Computed values

- CaLa15Y4 (P4/mmm): r²SCAN ΔHf 0.0 eV per atom
- BaSrMnTe3 (Pnma): r²SCAN+rVV10 average QTAIM atomic volume of Ba 28.4 Å3, average QTAIM atomic volume of Sr 21.2 Å3, average QTAIM atomic volume of Mn 16.1 Å3, average QTAIM atomic volume of Te 47.2 Å3